Sc2Al3P3S3 (No. 25) by HSE06 → theoretical lowest direct bandgap 2.813 eV
Ca2HfSe4 (No. 11) by GLLB-SC → theoretical lowest direct bandgap 3.567 eV
K4LiCuAsSb (Cm) by LC-ωPBE → theoretical lowest direct bandgap 6.300 eV
Hg3BiI3 (No. 6) by HSE12 → theoretical lowest direct bandgap 0.279 eV
BaLa2O4 (No. 63), +1.5% uniaxial strain along [100] by evGW0@r2SCAN → theoretical lowest direct bandgap 4.194 eV
NbOBrI2 (No. 12) by GW (G₀W₀@r2SCAN) → theoretical lowest direct bandgap 2.076 eV
K2AuCuSe2 (No. 12) by PBEsol → theoretical lowest direct bandgap 1.332 eV
6H-ZnS (No. 186), +1.5% uniaxial strain along [11-20] by MN12-SX → theoretical lowest direct bandgap 3.076 eV [experiment: unstrained ZnS (6H, P63mc): band gap 3.84 eV]
CaWO4 (R-3m) by MVS → theoretical lowest direct bandgap 3.112 eV
SrY2S4 (No. 10) by HSE06 → theoretical lowest direct bandgap 2.554 eV, Voigt–Reuss–Hill shear modulus 32.44 GPa, E_VRH 80.01 GPa, ν (Hill average) 0.233, longitudinal acoustic velocity (polycrystalline average) 5.197 km s⁻¹, polycrystalline transverse sound velocity 3.065 km s⁻¹ [experiment: SrY2S4 (orthorhombic, Pnma): band gap 3.1 eV]
Ba2ZnSeO6 (No. 225), -1.2% uniaxial strain along [001] by HSE06 → theoretical lowest direct bandgap 1.426 eV, strain energy Es 0.413 meV atom⁻¹, uniaxial stress (+ tensile, − compressive) -0.831 GPa
C6H12N2O8 (No. 2), at 2 GPa by r2SCAN+D3(BJ) → theoretical lowest direct bandgap 4.377 eV
AlIn2Ga2N5 (No. 71) by HSE06 → theoretical lowest direct bandgap 2.234 eV
ScInSi2O7 (No. 74) by r2SCAN → theoretical lowest direct bandgap 4.082 eV
KRb3Li4Te4 (No. 107), -0.5% biaxial strain in the (001) plane by HISS → theoretical lowest direct bandgap 3.472 eV
BaTi2PbO6 (No. 123) by HSE06 → theoretical lowest direct bandgap 3.205 eV
S (No. 58), at 6 GPa by HSEsol → theoretical lowest direct bandgap 2.651 eV
Si24H56BiI9N4 (No. 2) by r2SCAN → theoretical lowest direct bandgap 2.343 eV
ordered Hg0.2Mg0.8S (No. 82), +4.5% uniaxial strain along [110] by HSE12 → theoretical lowest direct bandgap 3.639 eV
Ag2MoTe4 (No. 121) by LMBJ → theoretical lowest direct bandgap 0.551 eV
Hf2Zr2TiO10 (No. 160) by TPSS → theoretical lowest direct bandgap 2.179 eV
MgCdSn4O6 (No. 6), +2% biaxial strain in the (001) plane by r2SCAN+D3(BJ) → theoretical lowest direct bandgap 1.310 eV
SnGeO2 (P4/nmm) by HSE06 → theoretical lowest direct bandgap 1.401 eV
BiAsO4 (No. 141) by AM05 → theoretical lowest direct bandgap 3.271 eV